Calculated properties

- low-density a-InGaZnO4 model with ρ = 5.53 g·cm⁻³, O atom (bonded to 2 In and 1 Zn; 3.43 Å from the defect) at an O vacancy (charge 0; the missing O was bonded to 1 In, 2 Ga and 1 Zn; nearest metals Zn at 1.5 Å, Ga at 1.7 Å, Ga at 2.3 Å, In at 2.4 Å and Ga at 3.7 Å): r2SCAN (remark: such values missed their lab check; a learned potential made the glass) ¹⁷O C_Q 5.04 MHz, electric-field-gradient (EFG) asymmetry η 0.70